DFT results

α-cristobalite SiO2(101) with 4.9 Q³ silanols/nm², Cl atom (in Cl3H2MoO2; bonded to Mo; one of 3 alike) of the adsorbed product of the step O-MoOCl3* + H2O → O-MoCl3(OH)2* (earlier: MoOCl4 binds at O-H and loses Cl as HCl), areal coverage of 0.61 per square nanometer
functional: HSE06 ΔSCF on r2SCAN+rVV10 geometries
remark: its lab check passed, but had no case like this; the product may have lower forms
chlorine 2p3/2 ionisation energy referred to the adsorbate-free surface's vacuum level after calibration against a single measured line: 204.85 eV

hydroxylated α-Al2O3(0001), with 15.3 bridging OH per nm², Cl atom (in AlClHO; bonded to Al; accepting an H bond from O) of the adsorbed product of the step O-AlCl2* + H2O → O-AlCl(OH)* + HCl (earlier: AlCl3 monomer binds at O-H and loses Cl as HCl), coverage 0.73 per nm²
functional: PBEsol ΔSCF on r2SCAN+rVV10 geometries
remark: its lab check passed, but had no case like this; the product may have lower forms
chlorine 2p3/2 ionisation energy referred to the adsorbate-free surface's vacuum level after calibration against a single measured line: 202.51 eV

bare Si(100), with buckled dimers (p(2×2)), Cl atom (bonded to Si; Cl-Si 2.26 Å) of intact adsorbed Si2Cl6, coverage 0.85 per nm²
functional: PBEsol ΔSCF on r2SCAN+rVV10 geometries
remark: its lab check passed, but had no case like this; at best metastable, as a reacted form is lower
chlorine 2p3/2 ionisation energy referred to the adsorbate-free surface's vacuum level after calibration against a single measured line: 203.12 eV

hydroxylated monoclinic HfO2(-111), with 2.3 terminal OH and 2.3 bridging OH per nm², Cl atom (in Cl2HHfO; bonded to Hf) of the adsorbed product of the step O-HfCl3* + H2O → O-HfCl2(OH)* + HCl (earlier: HfCl4 binds at O-H and loses Cl as HCl), coverage 0.76 per nm²
functional: PBEsol ΔSCF on r2SCAN+rVV10 geometries
remark: its lab check passed, but had no case like this; the product may have lower forms
chlorine 2p3/2 ionisation energy referred to the adsorbate-free surface's vacuum level after calibration against a single measured line: 203.89 eV